Calculated properties

PET-OMat-S (machine-learned potential) predicts that Au2Ag (space group Immm) has a heat of formation of -0.06 eV per atom.
GGA-PBEsol predicts that Mg2TiGeO6 (space group R3) has a calculated bandgap of 3.25 eV.
Experiment gives La2Ti2O7 (monoclinic perovskite, P21) a band gap of 3.8 eV. HSE gives La2Ti2O7 (space group Cmc21) a calculated width of the largest electronic gap close to EF of 4.439 eV and a calculated E_gap (HOMO-LUMO) of 4.439 eV.
r²SCAN gives Ga incorporated on the Ge sublattice (Ga_{Ge}) (site 1 of 2) in HfZrGe2O8 (space group C2) (substitution level 1/4) an a-axis lattice constant of 6.915 Å, a b of 10.52 Å, a c lattice constant of 4.889 Å, a ⟨d⟩ from the doped site to its 4 NNs of 1.860 Å and a ΔV_atom/V_atom of 0.912 %.